Simulation summary

PET-OMat-S (machine-learned potential) gives Heusler FeCo₂Si a bulk modulus B of 185 GPa. PET-OMat-S (machine-learned potential) predicts that half-Heusler NbFeBi (F-43m) has a bulk modulus B of 164 GPa.